Calculated properties

| Compound | Space group | Case | Method | Result |
|---|---|---|---|---|
| K3Ca2F7 | I4/mmm | - | r²SCAN | mass per unit volume 2.547 g/cm^3; mean nearest-neighbor separation 2.335 Å; lattice parameter along the a axis 4.411 Å; cell length c 22.15 Å; mean Ca-site bond distance (CN = 6) 2.211 Å |
| CoPb2 | C2/m | - | GGA-PBEsol | mass per unit volume 12.22 g/cm^3; mean nearest-neighbor separation 2.642 Å; lattice parameter along the a axis 10.05 Å; lattice constant b 3.938 Å; cell length c 7.744 Å; conventional unit cell angle β 122.9 deg |
| Ba3CaGe2O8 | P-3m1 | - | HSE06+BSE | exciton binding energy (lowest direct state) 0.816 eV; lowest dipole-allowed exciton energy 5.237 eV; real part of the complex refractive index at 589 nm with excitonic effects 1.913 |
| Cs3LuF6 | Fm-3m | - | r²SCAN | enthalpy of formation -3.54 eV per atom |
| strontium peroxide | Pa-3 | - | r2SCAN+D4 | computed Eg^dir 3.588 eV |
| Ba2Pd3SiZn4 | C222 | - | GGA-PBEsol | enthalpy of formation -0.41 eV per atom |
| NiPdZn10 | Imm2 | +1.5% uniaxial deformation along [010] | GGA-PBEsol | computed band gap 0.00 eV |
| Mg4CuGa | I422 | at 6 GPa | GGA-PBEsol | cell volume per atom 17.2 Å3/atom |